Simulation summary

CrPt6Pb (space group P4/mmm)
functional: MACE-MPA-0 (machine-learned potential)
volume: 16.4 Å³/atom

Nb2RuCo3 (space group R-3m)
functional: r²SCAN
volume: 13.2 Å³/atom

CrIrZn₄ (space group C2/m, monoclinic)
functional: r²SCAN
remark: not the ground state
volume: 13.8 Å³/atom

CoNi2Cu2 (space group Imm2)
functional: MACE-MPA-0 (machine-learned potential)
volume: 11.3 Å³/atom

Ar (space group Im-3m), at 2 GPa
functional: rVV10
volume: 28.4 Å³/atom

LiLuNiPb (space group F4̄3m, cubic), +0.5% biaxial strain in the (001) plane
functional: MACE-MPA-0+D3(BJ) (machine-learned potential)
volume: 16.7 Å³/atom

Y₂Mn₃CoSi₄ (space group P4̄m2, tetragonal)
functional: PET-OMat-S (machine-learned potential)
volume: 15.4 Å³/atom

Zr₆CrSb₂ (space group P6̄2m, hexagonal), -1% uniaxial strain along [1-100]
functional: HISS
volume: 21.3 Å³/atom